An H atom (of a hydroxyl; nearest O at 0.966 and 2.19 Å; its O has Ga at 1.99 Å (which has 5 O), Ga at 2.01 Å (5 O)) at interstitial H (charge -1; as a hydroxyl; nearest metals Ga at 2.5 Å, Ga at 2.5 Å, Ga at 2.6 Å, Ga at 3.0 Å and Ga at 3.1 Å) in amorphous oxide of Ga and Zn in the atomic ratio 2:1 was studied in LAK on r2SCAN geometries (remark: such values missed their lab check, which had only other elements; a learned potential made the glass; metals trap two of the electrons; includes a lasting rearrangement of the glass), where its nuclear quadrupole coupling constant C_Q of ²H equals 0.295 MHz and its quadrupolar asymmetry parameter η_Q equals 0.01.

Within RPBE ΔSCF on r2SCAN+rVV10 geometries, a Hf atom (bonded to 3 N and C, and to 3 Mo of the surface) of intact adsorbed HfCp(NMe2)3 on clean Mo(110) (at a coverage of 0.89/nm²) (remark: its lab check passed, but had no case like this; partly dissociated, with a bond stretched by over 18%; its calibration, in a metal, may not carry over; less sure for a transition metal in a compound) is found to have a binding energy of the Hf 4f7/2 photoemission line (zero at the Fermi level, calibrated using one measured line) of 15.00 eV.

The reaction Al* + 3 F* + 2 PEt3(g) → Al vacancy + AlF3(PEt3)2(g) at a top Al atom (originally bonded to 3 O and 3 F) on fluorinated α-Al2O3(0001) with 15.3×10¹⁴ F/cm² (1.37 nm² slab cell) was studied in ωB97M-V//r2SCAN+rVV10 (remark: not checked against measurements), where its net reaction energy per atom removed equals 2.40 eV.

Within HSE06 on r2SCAN+rVV10 geometries, wurtzite GaN with Be on 4.17% of the cation sites and Ti on 4.17% of the cation sites (stress-free, one quasi-random Ga44Be2Ti2N48 cell) (remark: this method missed its lab check) is found to have a calculated VBM–CBM gap (counting any defect levels) of 3.4 eV.

Within r2SCAN, polar orthorhombic Hf0.25Zr0.75O2 (space group 29) with cation-site Sc at 12.5% and compensating O vacancies on 3.12% of the O sublattice (stress-free, one Zr21Hf7Sc4O62 SQS, monodomain, 1 = long axis, 3 = polarization direction with fluorite as the nonpolar reference) (remark: not checked against measurements) is found to have a piezoelectric tensor component d31 of 1.9 pm/V, a piezoelectric tensor component d32 of -4.8 pm/V, a piezoelectric tensor component d15 of 0.2 pm/V and a piezoelectric tensor component d24 of 11.3 pm/V.

Within PBEsol on HSE06 geometries, an antimony-on-gallium substitution in monoclinic gallium(III) oxide (charge +1, spin 1/2, on the Ga site with 6 O at a mean 2.00 Å, about Cs symmetry, nucleus: Ga with 4 O at 1.82 to 1.86 Å, 3.37 Å from the atom with the most spin, mean of 2 alike) (remark: this charge is never the stable one) is found to have an e²qQ/h for ⁶⁹Ga of 17.3 MHz and a Voronoi spin population of the atom of 0.007 electrons.

A Ga atom (with a share of the trapped electrons; neighbours O at 1.87, 1.93 and 1.95 Å; nearest metal Ga at 2.49 Å; 1.63 Å from the defect) at an O vacancy (charge 0; the missing O was bonded to 2 Ga and 2 Zn; nearest metals Ga at 1.2 Å, Ga at 1.6 Å, Zn at 2.4 Å, Zn at 2.4 Å and Zn at 3.4 Å) in amorphous oxide of Ga and Zn in the atomic ratio 1:1 was studied in r2SCAN (remark: such values missed their lab check; a learned potential made the glass), where its C_Q(⁷¹Ga) equals -18.3 MHz and its quadrupolar asymmetry parameter η_Q equals 0.44.

One impact of a neutral 25 eV Kr atom on clean TiN(100) surface (incidence angle 0° from the normal, aimed 0.1 Å from the highest Ti, line passing an Ti (depth 0.2 Å) at 0.10 Å and an N (depth 2.2 Å) at 0.10 Å, 0 K, depths below the host's topmost atom, negative if above) was studied in r2SCAN molecular dynamics (remark: one trajectory, not a mean), where its nearest-neighbor distance d_NN of the projectile at 77.2 fs equals 2.57 angstrom, its nearest-neighbor distance d_NN of the projectile at 110.7 fs equals 2.33 angstrom, its nearest-neighbor distance d_NN of the projectile at 131.1 fs equals 2.55 angstrom, its nearest-neighbor distance d_NN of the projectile at 148 fs equals 3.07 angstrom, its nearest-neighbor distance d_NN of the projectile at 185.3 fs equals 4.10 angstrom and its nearest-neighbor distance d_NN of the projectile at 202.2 fs equals 4.66 angstrom.

Within HSE06 at r2SCAN's lattice, the complex formed by an interstitial hydrogen atom and a nitrogen-on-oxygen substitution in α-quartz germania (charge +1, C1 symmetry, local vibrational mode: the highest of 3, mainly a stretch of N-H) is found to have a harmonic vibrational frequency of 3285 1/cm.

an overlayer of O adatoms on the Al/Cu-terminated θ-phase CuAl2(101) surface (slab cell with a surface area of 1.41 nm²) was studied in r2SCAN+rVV10//rev-vdW-DF2 (remark: not checked against measurements; the surface itself rearranges; lies above a mixture of thinner and denser layers in rev-vdW-DF2), where its ΔE_f per adsorbate at 6.4 nm^-2 vs. O2(g), mean equals -4.23 eV, its ΔE_f per adsorbate at 8.5 nm^-2 vs. O2(g), mean equals -4.38 eV and its ΔE_f per adsorbate at 10.7 nm^-2 vs. O2(g), mean equals -4.44 eV.

Within all-electron r2SCAN ΔSCF on r2SCAN+rVV10 geometries, a C atom (bonded to O and Fe; the lower in binding energy of 2 such; one of 3 alike) of gaseous pentacarbonyliron (Fe(CO)5) (isolated gas-phase molecule) is found to have a ΔBE(C 1s) vs. gas-phase CH4 (reference C bonded to 4 H) of 2.88 eV.

Within r2SCAN, a Zn atom (bonded to 4 O; 2.33 Å from the defect) at an O vacancy (charge +2; the missing O was bonded to 4 Zn; nearest metals Zn at 2.2 Å, Zn at 2.2 Å, Zn at 2.3 Å, Zn at 2.6 Å and In at 2.9 Å) in amorphous oxide of In and Zn in the atomic ratio 1:5 (remark: not checked against measurements; a learned potential made the glass; without the cell's charged background, about 0.2 eV higher per unit of positive charge; with the core hole its sign may differ) is found to have an initial-state Zn 1s core-level binding energy shift relative to the Zn average in the defect-free film of -0.09 eV and a ΔE_B(Zn 1s, initial state) with respect to the same site in the defect-free cell of 0.02 eV.